DFT results

| Formula | Functional | Valence offset (film less substrate) [eV] | Conduction offset (film less substrate) [eV] |
|---|---|---|---|
| P21/c La2SiO5(010) on R3m MoS2(0001) | r2SCAN+rVV10 with HSE06 band edges | -1.33 | 3.50 |